First-principles data

formula & symmetry & system & method & 50% thermal conductivity accumulation frequency at 100 nm grain size [cm^-1] & 90% thermal conductivity accumulation frequency at 100 nm grain size [cm^-1] \\
\hline
monoclinic platinum selenide PtSe$_{4}$ & P2$_{1}$/c & at 600 K & r²SCAN+rVV10 & 43 & 118 \\